Calculated properties

| formula | space group | system | method | remark | result |
|---|---|---|---|---|---|
| diffusion of the N vacancy along the Σ13 (320)[001] symmetric tilt grain boundary in rock-salt TiN | - | - | DFT (r2SCAN) | not checked against measurements | point-defect segregation energy from bulk TiN (negative if exothermic) -0.36 eV |
| gaseous Me2O | - | name: dimethyl ether | binary-encounter-Bethe (BEB) theory on G0W0 levels//ωB97X-D3(BJ) | not checked against measurements | total EI cross section (12 eV) 0.141 Å²; total EI cross section (15 eV) 0.675 Å²; total EI cross section (20 eV) 2.23 Å²; total EI cross section (30 eV) 4.83 Å²; total EI cross section (50 eV) 7.17 Å²; total EI cross section (70 eV) 7.79 Å² |
| non-crystalline In-Ga oxide of metal composition In:Ga = 1:2 | - | O atom (bonded to 1 In and 3 Ga; 3.75 Å from the defect) at an O vacancy holding two H (charge +2; as one H on metal and a hydroxyl; the missing O was bonded to 1 In and 2 Ga; nearest metals Ga at 1.9 Å, In at 2.2 Å, Ga at 2.5 Å, Ga at 2.8 Å and Ga at 3.6 Å) | HSE06 on r2SCAN geometries | such values missed their lab check; a learned potential made the glass | oxygen-17 quadrupolar coupling C_Q 1.46 MHz |
| polar orthorhombic (Pca21) ZrO2 with Al on 12.5% of the cation sites and compensating vacancies on 3.12% of the O sites, with the dopants clustered on neighbouring sites | - | stress-free, Zr28Al4O62 cell | DFT-LDA | not checked against measurements; uncertain, as one strain is very soft | Hill bulk modulus, BH 167 GPa; Hill-averaged shear modulus 85 GPa |
| SiHCl2* → SiHCl* + Cl* on Si/Ti-terminated Ti5Si3(0001) | - | - | rev-vdW-DF2 | not checked against measurements; the program warned about an electronic state | energy change of the surface reaction, each species adsorbed on its own -1.31 eV |
| TMCS/Ni(100) adsorption system with a bare substrate surface | - | coverage 1.04 × 10¹⁴ cm⁻², molecular state | r2SCAN+rVV10 | at best metastable, as a reacted form is lower in r2SCAN+rVV10 | surface deformation energy 0.07 eV; adsorbate preparation energy 0.06 eV; ΔE_int of the deformed adsorbate and slab -1.02 eV; ΔEc,nl on adsorption (nonlocal dispersion term) -0.43 eV |
| Mo_Cu substitutional defect at the Σ5(210)[001] STGB in fcc Cu | - | one Mo atom per 0.14 nm² of GB area, tension normal to the GB at 0 K, lateral lattice parameters fixed, 30-site bicrystal, minimum width 3.6 Å, GB spacing 12 Å, strain relative to the length of the clean bicrystal | DFT (r2SCAN) | - | distance between the Cu-Mo neighbours that the load stretches most (at the highest stress) 3.53 Å; radius of the largest void at peak stress, measured to the nearest nucleus 2.4 angstrom; greatest lateral slip between neighboring atoms at the critical strain (peak stress) 0.1 angstrom |
| amorphous In-Ga-Zn oxide (In:Ga:Zn = 1:1:4) | - | O atom (bonded to 4 Zn; 3.47 Å from the defect) at interstitial H (charge -1; as H on metal; nearest metals Zn at 1.6 Å, Zn at 1.8 Å, Zn at 2.7 Å, Zn at 3.0 Å and Ga at 3.1 Å) | LAK on r2SCAN geometries | such values missed their lab check; a learned potential made the glass; usually not the lowest form at this charge | oxygen-17 quadrupolar coupling C_Q 1.55 MHz |
| InGaZnO4 | P2/m | W on Ga's site, Ga and Zn ordered in rows, charge +1, spin 1, about Cs symmetry, nucleus: In with 6 O at 2.14 to 2.23 Å, 3.69 Å from the atom with the most spin, mean of 2 alike | hybrid DFT (HSE06) | the isotropic part lacks core polarization | smallest-magnitude principal value of the ¹¹⁵In hyperfine tensor 73.9 MHz; intermediate-magnitude principal value of the ¹¹⁵In hyperfine tensor 74.2 MHz; principal ¹¹⁵In hyperfine coupling constant of largest magnitude 80.0 MHz |
| PFO/Pt(111) | - | - | rev-vdW-DF2 | - | Bader charge on the adsorbate (net) 0.08 e; ΔΦ upon adsorption (1 adsorbate per 1.29 nm²) 0.13 eV; upper end of the adsorbate's harmonic vibrational spectrum 1011 1/cm |
| bare hexagonal La2O3(0001) | - | band of the antisymmetric La-O stretch of O bonded to Hf and three La (one mode per cell) at the reacting site after the step HfCl4 → HfCl3* + Cl*, 1.2 nm² cell | DFT (PBEsol) | such values missed their lab check in r2SCAN+rVV10; other bonds also changed, which the equation doesn't show; the product may have lower forms; less sure, as it couples to atoms that were held | harmonic wavenumber 381 1/cm |
| Br + In(CH3)3 → HBr + In(CH2)(CH3)2 (abstraction, gas phase) | - | - | r2SCAN-D4//ωB97X-D3(BJ) | - | 298 K reaction enthalpy 36.5 kJ mol⁻¹ |
| the product complex of the gas-phase ligand exchange Ni(acac)2 + AlI3 → Ni(acac)I + Al(acac)I2 | - | triplet; acac: acetylacetonate | PW6B95-D3(BJ)//ωB97X-D3(BJ) | not checked against measurements; a ground state's spin is unsure | enthalpy relative to the separated reactants at 298 K -208.5 kJ mol⁻¹ |
| bare α-quartz SiO2(0001) closed by siloxane bridges | - | etch step (*O)2SiF2 + HF(g) + H2O(g) → (*O)SiF3 + *OH + H2O(g) (HF breaking the Si-O back bond, with H2O as the proton's relay; once the site has reacted with 2 HF), 1.44 nm² supercell | HSE06-D3(BJ)//r2SCAN+rVV10 with a ωB97M-V cluster correction | not checked against measurements; a better way to the gas may need less | E_des of the gaseous product 0.57 eV |
| gas-phase ligand exchange NiCp(NO) + AlCl3 → NiCl(NO) + AlCpCl2 | - | - | r2SCAN-D4//ωB97X-D3(BJ) | not checked against measurements; spin-contaminated; one step's saddle wasn't found in DFT | ΔHTS (298 K, singlet, step 1 of 2, vs. separated reactants) -27.3 kJ mol⁻¹ |
| H diffusion along the coincidence interface of Mo(110) with Ti(0001) | - | matched at 15:14 surface cells, rotated by 0.4°, Ti strained by 1.4% and -0.6% | RPBE | the same calculation in r2SCAN missed its lab check; an idealized interface; a lower structure of the clean boundary exists | energy of substitutional H relative to the lowest-energy H configuration there 2.29 eV |